First-principles data

Compound & Space group & Functional & Calculated E_g^dir [eV] & Calculated electronic band gap E_g with SOC included [eV] \\
\hline
Y2GeO4(CO3) & P-1 & HSE06 & 6.24 & 6.24 \\